DFT results

ZrTiS4 (P2/m), -1.5% (100) biaxial strain; MACE-MPA-0+D3(BJ) (machine-learned potential); strain energy: 5.177 meV/atom; ⟨σ_∥⟩ (tension positive): -2.729 GPa
Hg2Zn3Te5 (I-4m2), +3% biaxial strain in the (001) plane; rev-vdW-DF2; strain energy: 7.636 meV/atom; ⟨σ_∥⟩ (tension positive): 1.255 GPa
Pd4Ag5 (Immm), +3% (100) biaxial strain; r2SCAN (remark: doubtful); strain energy: 18.57 meV/atom
lead hafnium oxide (Ima2), shear strain of +4.5% between the [001] and [010] directions; PET-MAD-S 1.6 (machine-learned potential); strain energy: 4.757 meV/atom; shear stress: 2.240 GPa